DFT results

crystal, symmetry, method, enthalpy of formation [eV atom⁻¹]
Li2BeOF2, Cmc21, PBE0, -2.9